According to MACE-MPA-0 (machine-learned potential), Zr substituting for Ta (next to 12 Co, 3 Ta and 1 W) in Ta2WMoCo8 (space group P3m1) (1 in 6) has an energy of substitution of -0.04 eV.
At the SOGGA level, the (010) surface plane of Ni3PdPtFe5 (space group Amm2, no. 38) (5.4 Å film) shows a workfunction of 4.76 eV.
According to mBEEF, In substituting for Sn in SnSiTe3 (space group P-1) (1 in 6) (remark: doubtful: it includes the strain energy of another functional's geometry) has an energy of substitution of 0.11 eV.
According to HSE, the (101) surface plane of Ir2Mo (space group I41/amd, no. 141) (7.6 Å film) (remark: doubtful: it includes the strain energy of another functional's geometry) has a surface energy γ of 3.60 J/m².
At the r²SCAN level, a neutral Y vacancy defect in Al2Au2Y (space group I4/mmm, no. 139) (25-atom cell) shows an average outward displacement of the defect's nearest neighbors of 0.001 Å and a maximum host-atom displacement of 0.071 Å.
According to r2SCAN+SOC, a neutral H interstitial in GaGeSb (space group R-3m) (24-atom cell, from the pure elements) (remark: doubtful: it includes the strain energy of another functional's geometry) has an E_f of 1.21 eV.
At the PET-OMat-S (machine-learned potential) level, a neutral Y vacancy defect in Al2YInN4 (space group P3m1, no. 156) (under +3% of biaxial strain in the (0001) plane (on the ordered crystal's own axes), 32-atom cell, from the pure elements) shows an E_f of 8.80 eV.
At the SevenNet-l3i5 (machine-learned potential) level, the (10-10) surface plane of ZnPdSm (space group P-62m, no. 189) (6.2 Å film) shows a surface energy γ of 0.87 J/m².
At the GW (G₀W₀@r2SCAN) level, stannite-type copper cobalt germanium sulfide (remark: not the ground state) shows a calculated maximum bandgap in the neighbourhood of the Fermi energy of 0.249 eV and a calculated occupied-unoccupied gap of 0.249 eV.
At the HSE level, a thin (100)-oriented layer of Pd2YSi2 (about 8 Å thick, with Ni for the outermost Pd) shows a workfunction of 4.13 eV.
At the HSE level, the (001) surface of Ti4Nb2Mo (space group P-1) (18.1 Å film) (remark: doubtful: it includes the strain energy of another functional's geometry) shows a surface energy γ of 2.30 J/m².
At the SG4 level, a neutral Mo antisite on the Al site (next to 7 Al, 3 Cu and 2 Mo) in Al8CuMoTa (space group Cm, no. 8) (33-atom cell, from the pure elements) (remark: doubtful: it includes the strain energy of another functional's geometry) shows an E_f of 0.97 eV.
According to GGA-PBEsol, Sc2RuCo (space group P4/mmm) has a bulk modulus B_0 of 143 GPa.
According to GGA-PBEsol, the (001) surface plane of neodymium monophosphide (space group Fm-3m, no. 225) (8.7 Å film) (remark: doubtful: the run may have ended in a false, metastable or unconverged electronic or spin state) has a workfunction of 3.79 eV.
At the r²SCAN level, neutral H in an interstitial position in NiLaO6At (space group P312, no. 149) (27-atom cell) (remark: doubtful) shows a largest on-site spin moment of 0.624 Bohr magnetons.
According to r²SCAN, the (100) surface of CuIn5 (space group I4/mcm) (10.4 Å film) has an electronic DOS in a window of about ±0.2 eV centered on the Fermi energy of 0.416 states/eV per atom.